Simulation summary

Crystal  Symmetry  Theory  Remark  Highest Γ-point phonon frequency [cm^-1]
NiV₄  C2/m, monoclinic  PBEsol  without LO-TO splitting  298